formula & symmetry & theory & result \\
\hline
ZnSnTeO6 & P321 & r2SCAN shifted to the HSE06 gap & refractive index for 589 nm light polarised normal to the c axis 1.99; index of refraction for c-polarized light (589 nm) 1.95 \\
YBi2O4F & P4/mmm & r2SCAN shifted to the HSE06 gap & refractive index for 589 nm light polarised normal to the c axis 2.22; index of refraction for c-polarized light (589 nm) 2.29 \\
CaMg2NpO6 & R3 & r2SCAN shifted to the HSE06 gap & refractive index for 589 nm light polarised normal to the c axis 2.00; index of refraction for c-polarized light (589 nm) 1.98 \\
Rb₂PaBr₄Cl₂ & No. 12 & r2SCAN+rVV10 shifted to the HSE06 gap & refractive index n for 589 nm light polarised at 37° to the c axis 1.73; refractive index for 589 nm light polarised at an angle of 32° to the a-axis 1.75; nb(589 nm) 1.76 \\